Computed values

Crystal, Symmetry, System, Functional, Remark, me* [m₀], experiment
PbSnCSe, No. 160, at 2 GPa, GLLB-SC, -, 0.42, -
Ge₃STe₂, No. 164, -, WC, doubtful: the gap is so narrow that the bands may be inverted, 0.03, -
ordered SnS₁.₅Se₀.₅, No. 8, -, PBE+D3(BJ), doubtful, 0.33, -
YSc₂N₃, No. 71, -, r2SCAN meta-GGA, doubtful, 0.22, -
orthorhombic zinc tin nitride, No. 33, -, revPBE+D3(BJ), -, 0.05, -
matlockite PbFCl, -, -, GGA-PBEsol, -, 0.42, -
ordered Ga₀.₅Al₀.₅Sb, No. 156, -, GGA-PBEsol, -, 0.04, -
HfSn₂SiO₈, No. 47, +2% equibiaxial strain in (001), rSCAN, -, 0.29, -
ordered Mg₀.₃₇₅Zn₀.₂₅Cd₀.₃₇₅S, No. 6, -, r2SCAN meta-GGA, -, 0.21, -
Ge2Si3, C2/m, "+2.4% biaxial strain in the (001) plane, other dimensions held", GGA-PBEsol, -, 0.25, -
BaPbZr₂O₆, No. 123, "biaxially strained by +1% in the (001) plane, cell otherwise fixed", LAK, -, 0.88, -
In₂AlPAs₂, No. 8, at 2 GPa, GGA-PBE, -, 0.05, -
K₂NaAsCl₆, No. 225, at 2 GPa, GGA-PBE, -, 0.53, -
LaYAl₂O₆, No. 155, -3% equibiaxial strain in (101̄0), GGA-PBEsol, "doubtful: the cells may differ in a second way, such as a distortion that only some of them made, so their differences needn't come from the stated change", 0.92, -
ordered Hf₀.₅Ti₀.₅O₂, No. 113, -, PW91, doubtful, 3.45, -
BiSbS₃, No. 11, -, PBE+D3(BJ), -, 0.21, -
barium metatitanate, No. 38, -1.2% equibiaxial strain in (001), GGA-PBEsol, -, 0.66, "unstrained BaTiO3 (phase not stated): electron mass = 10 m_e (smallest effective mass, slightly oxygen-deficient)"
LaZrNO₂, No. 24, in the LaTiNO₂ lattice, SCAN, -, 0.62, -
ordered Cd₀.₅Zn₀.₅S₀.₅Se₀.₅, No. 156, in the MgZnSSe lattice, DFT-LDA, -, 0.11, -
ordered Hg₀.₄Zn₀.₆S₀.₈Se₀.₂, No. 160, -, GGA-PBEsol, -, 0.06, -
TiO2, Fd-3m, "-2.25% biaxial strain in the (110) plane, other dimensions held", GLLB-SC, -, 1.10, "unstrained TiO2 (anatase, I41/amd): electron mass = 1 m_e (smallest effective mass, slightly oxygen-deficient)"
InCu₇O₄, No. 10, "biaxially strained by +3% in the (100) plane, cell otherwise fixed", PBE+U, -, 0.44, -
CSi9, I-4, -, GFN1-xTB (tight binding), doubtful, 0.42, -
GeSi3O8, C2, "+1% biaxial strain in the (001) plane, other dimensions held", GGA-PBEsol, -, 0.63, -